* IrLiCs<sub>2</sub>Br<sub>6</sub> in P-3m1: HSE calculated E<sub>g</sub>^dir 3.125 eV
* ZnSc<sub>6</sub>GeN<sub>8</sub> in P-42m: r²SCAN lowest optical-branch frequency at the BZ center (negative for an imaginary mode) 120.6 1/cm, lattice thermal conductivity at 300 K, averaged over x, y and z 15.73 W m⁻¹ K⁻¹, κ<sub>L</sub> (⊥ c, 300 K) 16.70 W m⁻¹ K⁻¹, κ<sub>L</sub>,c(300 K) 13.78 W m⁻¹ K⁻¹, Tr(κ<sub>L</sub>)/3 at 300 K with zero isotopic mass variance 15.99 W m⁻¹ K⁻¹
* Rh<sub>2</sub>RuCuZr<sub>8</sub> in I4/mmm: r²SCAN lowest optical-branch frequency at the BZ center (negative for an imaginary mode) 68.47 1/cm
* Fr3Cs3H2Cl4 in C2/m: r2SCAN+SOC (remark: doubtful: it includes the strain energy of another functional's geometry) enthalpy of formation -1.54 eV per atom
* CuNiTaSi<sub>2</sub> in I-4m2: HISS lowest optical-branch frequency at the BZ center (negative for an imaginary mode) 149.7 1/cm
* Rb<sub>2</sub>Sb<sub>2</sub>STe<sub>2</sub>Se in P1: DD-PBE0 calculated E<sub>g</sub> 2.08 eV
* TiSe<sub>2</sub> in R3m: r2SCAN+D3(BJ) lowest optical-branch frequency at the BZ center (negative for an imaginary mode) 87.28 1/cm
* GaAuPdCa in R3m: WC DOS within ~0.2 eV of E<sub>F</sub> 0.449 states/eV per atom, ⟨v<sub>F</sub>⟩ 7.465 10⁵ m/s
* Sr2AgHg in Amm2: GGA-PBEsol lowest optical-branch frequency at the BZ center (negative for an imaginary mode) 62.95 1/cm
* Ti<sub>5</sub>NbC<sub>6</sub> in P-3m1, +1.5% uniaxial strain parallel to [0001]: r²SCAN a 3.074 Å, unit cell dimension c 15.29 Å, ρ<sub>calc</sub> 5.364 g/cm3, average nearest-neighbour interatomic distance 2.177 Å, d<sub>min</sub>(C–first shell) 2.166 Å, longest center-to-vertex distance in the C coordination polyhedron 2.213 Å
* Pt<sub>3</sub>RhCa<sub>2</sub> in R-3m: GGA-PBEsol B<sub>0</sub> 151 GPa
* Sn<sub>2</sub>Cl<sub>3</sub>Br in Cmcm: r2SCANh calculated E<sub>g</sub> 3.61 eV